Task: estimate the PET-MAD-S 1.6 (machine-learned potential) result for IrCu<sub>2</sub>Al<sub>3</sub> [P-3m1] (remark: without LO-TO splitting).
Answer: highest-frequency Γ mode without LO–TO splitting 339 cm^-1

Q: What does r²SCAN+D3(BJ) give for Ti<sub>3</sub>S<sub>2</sub>Se<sub>4</sub> [P3m1] (+1% biaxial strain parallel to (0001), zero out-of-plane strain) (remark: without LO-TO splitting)?
A: The highest-frequency Γ mode without LO–TO splitting is 357 cm^-1.

Q: What does SOGGA11 give for ordered In<sub>0.75</sub>Ga<sub>0.25</sub>As<sub>0.75</sub>Sb<sub>0.25</sub> [Pm] (+0.75% uniaxial deformation along [001]) (remark: without LO-TO splitting)?
A: The highest-frequency Γ mode without LO–TO splitting is 241 cm^-1.

Task: estimate the DFT (r2SCAN) result for EuAg2Zn2 [I4/mmm] (on the lattice of CaAg2Zn2) (remark: without LO-TO splitting).
Answer: highest-frequency Γ mode without LO–TO splitting 205 cm^-1

Task: estimate the GFN1-xTB (tight binding) result for Ag<sub>9</sub>Cu [P4/mmm] (remark: without LO-TO splitting).
Answer: highest-frequency Γ mode without LO–TO splitting 165 cm^-1

Task: estimate the DFT (r2SCAN) result for Ti<sub>2</sub>BTe [R-3m] (remark: without LO-TO splitting).
Answer: highest-frequency Γ mode without LO–TO splitting 533 cm^-1

Task: estimate the DFT (r2SCAN) result for Mg<sub>2</sub>CdN<sub>2</sub> [I4/mmm] (lattice fixed to that of Mg<sub>2</sub>ZnN<sub>2</sub>) (remark: without LO-TO splitting).
Answer: highest-frequency Γ mode without LO–TO splitting 838 cm^-1

Task: estimate the MACE-MPA-0 (machine-learned potential) result for Ga<sub>5</sub>N<sub>2</sub>P<sub>2</sub>As [R3m] (lattice fixed to that of Al<sub>5</sub>N<sub>2</sub>P<sub>2</sub>As) (remark: without LO-TO splitting).
Answer: highest-frequency Γ mode without LO–TO splitting 543 cm^-1

Task: estimate the rVV10 result for α-oxygen (O) (at 1.5 GPa) (remark: without LO-TO splitting).
Answer: highest-frequency Γ mode without LO–TO splitting 1500 cm^-1

Q: What does DFT (PBEsol) give for LaCuSb [P-6m2] (remark: without LO-TO splitting)?
A: The highest-frequency Γ mode without LO–TO splitting is 221 cm^-1.

Q: What does r²SCAN+D4 give for ordered CsLi<sub>2</sub>P<sub>0.5</sub>Sb<sub>0.5</sub> [Pmm2] (remark: without LO-TO splitting)?
A: The highest-frequency Γ mode without LO–TO splitting is 458 cm^-1.

Q: What does DFT (PBEsol) give for Ba<sub>3</sub>Ga<sub>3</sub>Ge<sub>2</sub>SbO<sub>14</sub> [P321] (remark: without LO-TO splitting)?
A: The highest-frequency Γ mode without LO–TO splitting is 795 cm^-1.

Q: What does hybrid DFT (HSE06) give for MgY<sub>3</sub>C [Pm-3m] (+2% uniaxial deformation along [110]) (remark: without LO-TO splitting)?
A: The highest-frequency Γ mode without LO–TO splitting is 302 cm^-1.

Task: estimate the DFT (PBEsol) result for MoSi2-type Ti<sub>2</sub>Pd [I4/mmm] (remark: without LO-TO splitting).
Answer: highest-frequency Γ mode without LO–TO splitting 318 cm^-1

Task: estimate the hybrid DFT (HSE06) result for VW<sub>2</sub> [I4/mmm] (under +3% shear between [001] and [110]) (remark: without LO-TO splitting).
Answer: highest-frequency Γ mode without LO–TO splitting 328 cm^-1

Q: What does SevenNet-l3i5 (machine-learned potential) give for Cr<sub>2</sub>Fe [P-3m1] (at 2.5 GPa) (remark: without LO-TO splitting)?
A: The highest-frequency Γ mode without LO–TO splitting is 329 cm^-1.

Q: What does DFT (PBEsol) give for Sc<sub>2</sub>S [P4/nmm] (+1.5% equibiaxial strain in (100)) (remark: without LO-TO splitting)?
A: The highest-frequency Γ mode without LO–TO splitting is 368 cm^-1.

Task: estimate the PET-MAD-S 1.6 (machine-learned potential) result for Ga<sub>3</sub>InNAs<sub>3</sub> [Amm2] (remark: without LO-TO splitting).
Answer: highest-frequency Γ mode without LO–TO splitting 466 cm^-1

Task: estimate the rVV10 result for Cu<sub>2</sub>Ga<sub>2</sub>S<sub>5</sub> [P-3m1] (lattice fixed to that of Mn<sub>2</sub>Ga<sub>2</sub>S<sub>5</sub>) (remark: without LO-TO splitting).
Answer: highest-frequency Γ mode without LO–TO splitting 377 cm^-1

Task: estimate the hybrid DFT (HSE06) result for ZrVSn [P4/nmm] (remark: without LO-TO splitting).
Answer: highest-frequency Γ mode without LO–TO splitting 302 cm^-1

Q: What does HSEsol give for Nb<sub>2</sub>MoZn [P4/mmm] (remark: without LO-TO splitting)?
A: The highest-frequency Γ mode without LO–TO splitting is 266 cm^-1.

Task: estimate the DFT (r2SCAN) result for AlB<sub>5</sub>N<sub>6</sub> [P3m1] (+2.25% equibiaxial strain in (0001)) (remark: without LO-TO splitting).
Answer: highest-frequency Γ mode without LO–TO splitting 1256 cm^-1

Task: estimate the DFT (r2SCAN) result for CsBa<sub>2</sub>O<sub>6</sub>At [R-3] (lattice fixed to that of RbBa<sub>2</sub>O<sub>6</sub>At) (remark: without LO-TO splitting).
Answer: highest-frequency Γ mode without LO–TO splitting 672 cm^-1

Task: estimate the hybrid DFT (HSE06) result for MgCd<sub>2</sub>Zn<sub>4</sub>O<sub>7</sub> [Cm] (+1% biaxial strain parallel to (001), zero out-of-plane strain) (remark: without LO-TO splitting).
Answer: highest-frequency Γ mode without LO–TO splitting 555 cm^-1